r²SCAN run on AgZn3F8 in Cm finished: other spins edge below the valence band top = 0.02 eV, other spins edge above the conduction band bottom = 3.40 eV
r²SCAN run on Y2RuGaC in P4/mmm finished: plasma frequency = 4.41 eV, rms Fermi velocity = 5.19 ×10⁵ m/s, resistivity times mean free path = 14.1 ×10⁻¹⁶ Ω m², lowest plasma frequency = 4.01 eV, highest plasma frequency = 5.13 eV, resistivity times mean free path along best axis = 10.8 ×10⁻¹⁶ Ω m²